Computed values

Q: What does r2SCAN+rVV10 give for MnFeCo2Ni6 (Pm)?
A: The magnetization M is 1.41 Bohr magnetons per atom.

Task: estimate the WC result for TiFeNiAl (F-43m) ((001) biaxial strain, ε∥ = +4.5%, ε⊥ = 0).
Answer: magnetization M 0.18 Bohr magnetons per atom